First-principles data

NiAs-type CuSn by r²SCAN -> basal-plane ρλ 8.619 10⁻¹⁶ Ω m², ρ × λ parallel to the c axis 10.18 10⁻¹⁶ Ω m²
BV$_2$ in P$\bar{3}$m1 by GGA-PBEsol -> basal-plane ρλ 7.215 10⁻¹⁶ Ω m², ρ × λ parallel to the c axis 14.08 10⁻¹⁶ Ω m²
tantalum in Im$\bar{3}$m, biaxially strained by +0.5% in the (001) plane by GGA-PBE -> basal-plane ρλ 4.197 10⁻¹⁶ Ω m², ρ × λ parallel to the c axis 4.099 10⁻¹⁶ Ω m²
AlB2-type MgB2 in P6/mmm, -1.6% uniaxial strain along [0001] by r²SCAN -> basal-plane ρλ 8.789 10⁻¹⁶ Ω m², ρ × λ parallel to the c axis 10.14 10⁻¹⁶ Ω m², strain energy 2.070 meV atom⁻¹, stress along the uniaxial loading direction (positive for tension) -4.789 GPa
In$_2$CuIr in P4/mmm by r²SCAN -> basal-plane ρλ 11.97 10⁻¹⁶ Ω m², ρ × λ parallel to the c axis 15.13 10⁻¹⁶ Ω m²
fcc titanium, biaxially strained by -0.8% in the (111) plane by LDA -> basal-plane ρλ 5.157 10⁻¹⁶ Ω m², ρ × λ parallel to the c axis 5.006 10⁻¹⁶ Ω m²
D022 tantalum trialuminide by r²SCAN -> basal-plane ρλ 63.14 10⁻¹⁶ Ω m², ρ × λ parallel to the c axis 46.22 10⁻¹⁶ Ω m², ν$_{VRH}$ 0.182, polycrystalline longitudinal elastic wave velocity v$_l$ 6.538 km/s, aggregate shear-wave velocity V$_S$ 4.077 km/s, θ$_D$ from the mean sound velocity 534.8 K
MoTiC in R3m by GGA-PBEsol -> basal-plane ρλ 14.00 10⁻¹⁶ Ω m², ρ × λ parallel to the c axis 11.54 10⁻¹⁶ Ω m²
NiAs-type scandium monotelluride in P6$_3$/mmc, ε_[0001] = -2.4%, uniaxial by r²SCAN -> basal-plane ρλ 29.84 10⁻¹⁶ Ω m², ρ × λ parallel to the c axis 12.10 10⁻¹⁶ Ω m², strain energy 2.368 meV atom⁻¹, stress along the uniaxial loading direction (positive for tension) -1.371 GPa
AlB2-type scandium diboride, 1.5 GPa by r²SCAN -> basal-plane ρλ 9.871 10⁻¹⁶ Ω m², ρ × λ parallel to the c axis 11.95 10⁻¹⁶ Ω m²
Ca2N in R-3m, -1.5% biaxial strain in the (0001) plane by revPBE -> basal-plane ρλ 22.21 10⁻¹⁶ Ω m², ρ × λ parallel to the c axis 294.9 10⁻¹⁶ Ω m², strain energy 4.548 meV atom⁻¹, half-trace of the in-plane stress tensor (compression negative) -2.077 GPa
hcp cadmium in P6$_3$/mmc, ε_[0001] = +0.8%, uniaxial by GGA-PBE -> basal-plane ρλ 12.17 10⁻¹⁶ Ω m², ρ × λ parallel to the c axis 12.52 10⁻¹⁶ Ω m²
In$_2$CuAu in P$\bar{3}$m1 by LDA -> basal-plane ρλ 8.152 10⁻¹⁶ Ω m², ρ × λ parallel to the c axis 8.500 10⁻¹⁶ Ω m²
α-tantalum hemicarbide in P$\bar{3}$m1 by GGA-PBEsol -> basal-plane ρλ 24.41 10⁻¹⁶ Ω m², ρ × λ parallel to the c axis 19.81 10⁻¹⁶ Ω m²
Ir$_2$TaTi in P4/mmm by r²SCAN -> basal-plane ρλ 8.960 10⁻¹⁶ Ω m², ρ × λ parallel to the c axis 16.61 10⁻¹⁶ Ω m²
AlB2-type YB2 in P6/mmm, -2.4% biaxial strain in the (0001) plane by GGA-PBE -> basal-plane ρλ 9.348 10⁻¹⁶ Ω m², ρ × λ parallel to the c axis 13.82 10⁻¹⁶ Ω m², strain energy 17.36 meV atom⁻¹, half-trace of the in-plane stress tensor (compression negative) -9.697 GPa
body-centered tetragonal indium by GGA-PBE -> basal-plane ρλ 7.332 10⁻¹⁶ Ω m², ρ × λ parallel to the c axis 7.869 10⁻¹⁶ Ω m²